Calculations on a (100)-oriented tetragonal PdSrP surface (I4<sub>1</sub>md) (6.3 Å thick) with PBEsol yield a γ<sub>surf</sub> of 1.15 J/m².
Calculations on hexagonal InZr<sub>4</sub>GeN<sub>2</sub> (P-6m2) with HSE06 yield a theoretical band gap of 0.00 eV.
With HISS, we obtain for L21 AlCo<sub>2</sub>Mn a N(E) within ~0.4 eV of E<sub>F</sub> of 0.571 states/eV per atom, a spin polarisation near the Fermi level of -58.57 % and a largest atomic spin magnetic moment of 3.672 μ_B.
Calculations on orthorhombic Ba<sub>2</sub>SO (Pnnm) with SevenNet-l3i5 (machine-learned potential) yield a mixing energy relative to BaO and BaS in the P63/mmc structure of 97.61 meV per atom.
Calculations on a (10-10)-oriented hexagonal InPdU surface (P-62m) (12.4 Å thick) with LDA yield a net spin moment of 0.79 Bohr magnetons per atom.
With r2SCAN, we obtain for a (010)-oriented orthorhombic Al<sub>2</sub>Ni<sub>2</sub>Ru<sub>3</sub>Ti<sub>3</sub> surface (Amm2) (4.1 Å thick) a nearest-neighbor distance averaged over all atoms of 2.454 Å, a separation of the film's two opposite outermost atomic planes of 2.429 Å and a shortest interatomic distance d<sub>min</sub> of 2.408 Å.
With HSE06, we obtain for a (110)-oriented tetragonal InNb<sub>3</sub> surface (P4/mmm) (7.2 Å thick) a theoretical band gap of 0.00 eV. Experiment gives bulk InNb3 (Pm-3n) a band gap of 0 eV (a metal, no gap).
With r2SCAN, we obtain for orthorhombic In<sub>4</sub>CuAg (Cccm) a N(E) within ~0.4 eV of E<sub>F</sub> of 0.337 states/eV per atom.
Calculations on neutral Au<sub>Zn</sub> (11-fold site) in hexagonal Sn<sub>2</sub>Zn<sub>3</sub>Au<sub>2</sub> (P6<sub>3</sub>/mmc) (supercell of 42 atoms) with HSE06 yield a N(E) within ~0.4 eV of E<sub>F</sub> of 0.286 states/eV per atom.
With PBEsol, we obtain for a (100) film of Y5P4S (about 9 Å thick ({310} on the underlying cubic axes)) a unit-cell parameter a of 5.577 Å, a b-axis lattice constant of 8.819 Å, a nearest-neighbor distance averaged over all atoms of 2.704 Å and a distance between the outermost atomic planes of 8.076 Å.
Calculations on the (001) surface of YCu4P2 (P42/mnm) (5.6 Å film) with HISS yield an electron work function of 4.12 eV.
With optB88-vdW, we obtain for Pb<sub>Ti</sub> in A15 AuTi<sub>3</sub> (1 out of 24) a N(E) within ~0.4 eV of E<sub>F</sub> of 1.150 states/eV per atom.
Calculations on Cd<sub>Ga</sub> (site 4 of 6) in a sheet of Ga<sub>3</sub>SeS<sub>2</sub> (1 out of 18) with PBEsol yield a substitution energy E<sub>sub</sub> of 1.39 eV.
With r2SCAN+SOC, we obtain for Al<sub>Si</sub> in monoclinic IrHf<sub>2</sub>Si<sub>2</sub> (C2/m) (1 out of 12) (remark: doubtful: it includes the strain energy of another functional's geometry) a substitution energy E<sub>sub</sub> of 0.57 eV.
With r2SCAN+rVV10, we obtain for a (010)-oriented σ-nickel diphosphate surface (4.9 Å thick) (remark: not the ground state) a net spin moment of 0.36 Bohr magnetons per atom.
Calculations on monoclinic Zn<sub>2</sub>HgCdMg<sub>4</sub>Se<sub>8</sub> (Pm) with WC (remark: doubtful: it includes the strain energy of another functional's geometry) yield a heat of formation of -0.87 eV atom⁻¹.
With PET-OMat-S (machine-learned potential), we obtain for neutral V<sub>Al</sub> (5-fold site) in triclinic Al<sub>3</sub>Au<sub>8</sub>La<sub>3</sub> (P-1) (28-atom supercell, elemental reference states) an E<sub>f</sub> of 1.42 eV.
Calculations on neutral V<sub>In</sub> (site 3 of 3) in monoclinic Al<sub>2</sub>In<sub>3</sub>P<sub>4</sub>Sb (Cm) (supercell of 30 atoms) with r2SCAN yield a largest atomic spin magnetic moment of 0.487 μ_B.
With PET-OMAD-S (machine-learned potential), we obtain for a (110)-oriented tetragonal AgAuScY surface (P4mm) (7.3 Å thick) a γ<sub>surf</sub> of 1.04 J/m².
Calculations on a (110)-oriented cubic InCuAuTi surface (F-43m) (9.0 Å thick) with EV93 yield an electron work function of 4.01 eV.
With HSE12s, we obtain for cubic Al<sub>4</sub>Co<sub>8</sub>Sc<sub>3</sub>Zr (Pm-3m) (remark: doubtful) a net spin moment of 0.68 Bohr magnetons per atom.
Calculations on trigonal TiHf<sub>2</sub>SiC<sub>4</sub> (P3m1) with PBEsol yield an elastic tensor component C<sub>33</sub> of 244.5 GPa, an elastic tensor component C<sub>44</sub> of 33.78 GPa, a Poisson's ratio from the Hill-averaged bulk and shear moduli of 0.370, a longitudinal wave velocity of the polycrystalline aggregate of 5.600 km/s, a polycrystalline transverse sound velocity of 2.547 km/s and a Debye characteristic temperature from elastic data of 358.1 K.
Calculations on a (11-20)-oriented rhombohedral Cd<sub>3</sub>Mg<sub>2</sub>S<sub>3</sub>Te<sub>2</sub> surface (R3m) (4.3 Å thick) with r2SCAN+D3(BJ) yield an ionization potential (IP) of 6.15 eV.
Calculations on tetragonal Ru<sub>2</sub>MgGe<sub>2</sub> (I4/mmm) with r2SCAN yield a unit-cell parameter a of 4.212 Å and a c-axis lattice parameter of 9.550 Å.